Ru(0001) with no preadsorbed species, band of the rock of CH3 bonded to N (mixed with the antisymmetric N-C stretch of CH3 bonded to N; the 3rd highest in wavenumber of 3 such; 2 modes per cell) at the reacting site before the step NMe2* + H* → HNMe2 (earlier: HNMe2 dissociates at a bond to H), supercell cross-section 1.0 nm² | rev-vdW-DF2 (remark: not checked against measurements) | IR intensity per cell with the field normal to the surface 0.0 km/mol